DFT results

* GaSe2 (No. 2): r2SCAN+D3(BJ) unit-cell parameter a 3.852 Å, length of lattice vector c 7.830 Å, mass density 4.902 g/cm^3, average nearest-neighbor distance 2.375 Å, mean bond length at the Ga site for 4-fold coordination 2.438 Å